Computed values

When the product complex of the gas-phase ligand exchange Al(CH3CH(CH3)O)(CH3)2 + Si2H6 → AlH(CH3)2 + CH3CH(CH3)OSiH2SiH3 (singlet) is calculated with PW6B95-D3(BJ)//ωB97X-D3(BJ) (remark: not checked against measurements), the enthalpy at 298 K relative to the separated reactants is -35.9 kJ/mol.